With GW (G0W0 from r2SCAN), we obtain for monoclinic Zn(H2PO4)2·2H2O (P21/c) a theoretical electronic band gap of 8.66 eV.